{"formula": "Cs2Ce2VSe6", "sg": "C2/m", "xc": "r2SCAN+rVV10", "hole mass (at 13° from [10−1]) [m_e]": 17, "hole mass (along [101]) [m_e]": 31, "hole mass (along b) [m_e]": 38}
{"formula": "CaCdSnO4", "sg": "Imma", "xc": "DFT-r2SCAN", "hole mass (along b) [m_e]": 1.0, "hole mass (along c) [m_e]": 7.0, "hole mass (along a) [m_e]": 9.4}
{"formula": "C18H12CuN6S4", "sg": "P-1, no. 2", "xc": "r2SCAN+rVV10", "hole mass (along a) [m_e]": 3.8, "hole mass (at 5° from c) [m_e]": 22}
{"formula": "Nd3MoO7", "sg": "P212121", "xc": "r2SCAN+U", "hole mass (along a) [m_e]": 2.8, "hole mass (along b) [m_e]": 16}
{"formula": "NbCrF6", "sg": "P-1, no. 2", "xc": "r2SCAN+U", "hole mass (at 6° from [10−1]) [m_e]": 16, "hole mass (at 9° from the normal to the ac plane) [m_e]": 26, "hole mass (at 9° from [101]) [m_e]": 44}
{"formula": "LaSe2", "sg": "P4bm", "xc": "r2SCAN+rVV10", "hole mass (in the ab plane) [m_e]": 0.19, "hole mass (along c) [m_e]": 23}
{"formula": "GaP2O6F", "sg": "C2/c", "xc": "DFT-r2SCAN", "hole mass (normal to the bc plane) [m_e]": 1.4, "hole mass (along b) [m_e]": 6.5, "hole mass (along c) [m_e]": 32}
{"formula": "NpPdCl6", "sg": "C2/m, no. 12", "xc": "r2SCAN+rVV10", "hole mass (at 13° from the normal to the bc plane) [m_e]": 4.5, "hole mass (at 13° from c) [m_e]": 15, "hole mass (along b) [m_e]": 30}